Simulation summary

Crystal  Symmetry  System  Theory  Cell volume per atom [Å³ per atom]
trigonal C1 Si3  P3̄m1  -  SCAN  14.7
CaCdC2O6  R-3  -  DFT (PBEsol)  11.8
orthorhombic Hf3 N8 Si3  Imm2  P = 8 GPa  DFT (r2SCAN)  10.7
tetragonal In1 La2 Ni2  P4/mbm  -  SevenNet-0 (machine-learned potential)  22.7
monoclinic Ga3 N2 P2 Sb1  Pm  P = 20 GPa  DFT (PBEsol)  13.3
hexagonal Au1 Cu2 In2 Ni1  P6̄m2  -  DFT (PBE)  16.6
rhombohedral ordered In₀.₅Ga₀.₅P₀.₅Sb₀.₅  R3m  [0001] axis strained uniaxially by +0.75%  SevenNet-l3i5 (machine-learned potential)  28.3
tetragonal lithium indium oxide  I4₁/amd  ε_biax = +2.4% in the (001) plane  PET-OMAD-S (machine-learned potential)  11.1